Calculated properties

Calculations on the 121Sb Mössbauer effect in hexagonal YRhSb (space group P-62m, No. 189) with DFT-r2SCAN yield an isomer shift against InSb (Sb) of 1.61 mm/s, a quadrupole coupling (Sb) of -4.45 mm/s, a field gradient Vzz (Sb) of 10.2 ×10²¹ V/m² and a field gradient's asymmetry (Sb) of 0.88. Calculations on Ba2La2Bi2P (space group I4/mmm) with r2SCAN+rVV10 yield a band centre from the Fermi level (filled shells, Bi 6s) of -10.73 eV, an electrons per atom (filled shells, Bi 6p) of 4.3, a band centre from the Fermi level (filled shells, Bi 6p) of -2.21 eV, an electrons per atom (filled shells, P 3p) of 3.9 and a band centre from the Fermi level (filled shells, P 3p) of -2.99 eV. With DFT-r2SCAN, we obtain for CaMg2In4 (space group I4/mmm) a plasma frequency of 6.18 eV, a rms Fermi velocity of 9.27 ×10⁵ m/s, a resistivity times mean free path of 12.7 ×10⁻¹⁶ Ω m², a lowest plasma frequency of 6.10 eV, a highest plasma frequency of 6.34 eV and a resistivity times mean free path along best axis of 12.1 ×10⁻¹⁶ Ω m². With r2SCAN+rVV10, we obtain for Th3Sb4 (space group I-43d) a quadrupole coupling size (Sb) of 40.2 MHz and a highest NQR line (Sb) of 12.0 MHz. With DFT-r2SCAN, we obtain for rhombohedral BaZn3(CO3)4 (space group R32, No. 155) a quadrupole coupling size (Zn) of 3.97 MHz and a highest NQR line (Zn) of 1.18 MHz. With r2SCAN+U, we obtain for trigonal K3Cr(AsO4)2 (space group P-3m1, No. 164) an electron density of states mass of 4.4 m_e, an effective density of conduction states at 300 K of 2.3e+20 per cm³, a distance to the next conduction band of its spin of 0.24 eV, a hole mass of 4.8 m_e, a hole density of states mass of 10 m_e and an effective density of valence states at 300 K of 7.9e+20 per cm³. With DFT-r2SCAN, we obtain for cubic CoNiCuGa (space group F-43m, No. 216) an elastic constant (C11) of 193 GPa, an elastic constant (C12) of 154 GPa and an elastic constant (C44) of 129 GPa. With DFT-r2SCAN, we obtain for Pd4PtIn5 (space group P4/mmm) an absorption of a small sphere in water (400 to 700 nm) of 28 μm²/μm³ and an absorption of a small sphere in water (700 to 1350 nm) of 4.2 μm²/μm³. With r2SCAN+U, we obtain for rhombohedral K3Cr3TiO8 (space group R-3m, No. 166) a calculated band gap of 2.58 eV. With r2SCAN+SOC, we obtain for tetragonal Li2TlBr3 (space group P-4m2, No. 115) a valence spin splitting of 64 meV, a conduction spin splitting of 7 meV and a conduction spin splitting coefficient α of 0.16 eV Å. With r2SCAN+rVV10 shifted to the HSE06 gap, we obtain for trigonal TlAgZrCl6 (space group P-31c, No. 163) a refractive index at 589 nm (across c) of 1.97 and a refractive index at 589 nm (along c) of 1.95. With DFT-r2SCAN, we obtain for tetragonal Y2Au4Zn3In (space group P-4m2, No. 115) (remark: elastically unstable) a density of 10.6 g/cm³. Calculations on triclinic C15H14N2OS (space group P-1, No. 2) with r2SCAN+rVV10 yield a distance to the next valence band of 0.06 eV. Calculations on hexagonal Sc3Ru3Ge2Si (space group P-62m, No. 189) with DFT-r2SCAN yield a resistivity times mean free path along worst axis of 375 ×10⁻¹⁶ Ω m². Calculations on tetragonal BaCa2LaIr (space group P4/mmm, No. 123) with DFT-r2SCAN yield an elastic constant (C11) of 56.2 GPa, an elastic constant (C12) of 14.4 GPa, an elastic constant (C13) of 18.8 GPa, an elastic constant (C33) of 96.1 GPa, an elastic constant (C44) of 17.0 GPa and an elastic constant (C66) of 9.5 GPa. Calculations on Rh3Bi2Se2 (space group C2/m) with DFT-r2SCAN yield an elastic constant (C11) of 137 GPa, an elastic constant (C12) of 59.3 GPa, an elastic constant (C13) of 35.7 GPa, an elastic constant (C22) of 108 GPa, an elastic constant (C23) of 33.0 GPa and an elastic constant (C33) of 51.3 GPa.